We ran HSE06+D3 on SnGeTeS (R3m) and found that its mean atomic volume is 25.8 Å³/atom. When Ti3Ru2OsP3 (Amm2) is calculated with r²SCAN, the electron-phonon resistivity at 300 K is 257.2 uOhm cm.